Compound	System	Functional	Remark	Free energy of adsorption with harmonic vibrational contributions at 200 °C and 10 Pa [eV]	Free energy of adsorption with harmonic vibrational contributions at 300 °C and 10 Pa [eV]	Free energy of adsorption with harmonic vibrational contributions at 400 °C and 10 Pa [eV]
SiH4 adsorbed on Si-terminated ZrSi2(021) (axes c < a < b)	-	optB88-vdW//rev-vdW-DF2	the same calculation in rev-vdW-DF2 missed its lab check on binding energies	0.69	0.89	1.10
SiO adsorbed on Si-terminated Mo5Si3(110)	-	rev-vdW-DF2	this method missed its lab check on binding energies	-1.07	-0.82	-0.57
adsorbed F atom on CoSi(100) with mixed Co–Si termination	-	r2SCAN+rVV10//rev-vdW-DF2	the same calculation in rev-vdW-DF2 missed its lab check on binding energies; the slab's lower magnetic state isn't used	-3.93	-3.72	-3.52
Al(C2H5)2(CH3) adsorbed on the Al-terminated Al3Ti(110) surface	-	optB88-vdW//rev-vdW-DF2	the same calculation in rev-vdW-DF2 missed its lab check on binding energies; some starts fell apart, so it may be short-lived	0.43	0.72	1.02
MoO2Cl2 on the (111) surface of molybdenum	-	optB88-vdW//rev-vdW-DF2	the same calculation in rev-vdW-DF2 missed its lab check on binding energies; some starts fell apart, so it may be short-lived	-4.59	-4.30	-4.01
TiI3 adsorbed on Si-terminated C54-TiSi2(111)	-	rev-vdW-DF2	this method missed its lab check on binding energies	-1.52	-1.24	-0.97
CH3CHCHC(CH3)O adsorbed on the Si-terminated CoSi2(111) surface	-	optB88-vdW//rev-vdW-DF2	the same calculation in rev-vdW-DF2 missed its lab check on binding energies	-0.09	0.22	0.53
iPr-dad adsorbed on Si-terminated NiSi2(111)	iPr-dad: 1,4-diisopropyl-1,4-diazabutadiene	optB88-vdW//rev-vdW-DF2	the same calculation in rev-vdW-DF2 missed its lab check on binding energies	-1.30	-1.00	-0.69
AlCl on the (111) surface of nickel	-	r2SCAN+rVV10//rev-vdW-DF2	the same calculation in rev-vdW-DF2 missed its lab check on binding energies	-2.13	-1.90	-1.67
CH3CH2I on the (0001) surface of cobalt	-	rev-vdW-DF2	this method missed its lab check on binding energies	0.14	0.38	0.62
CH3OH/NiAl(110) with mixed Al/Ni termination	-	r2SCAN+rVV10//rev-vdW-DF2	the same calculation in rev-vdW-DF2 missed its lab check on binding energies	0.35	0.58	0.80
SiH2F2 adsorbed on the Si-terminated (10-11) surface of hexagonal MoSi2	-	optB88-vdW//rev-vdW-DF2	the same calculation in rev-vdW-DF2 missed its lab check on binding energies	0.77	0.98	1.19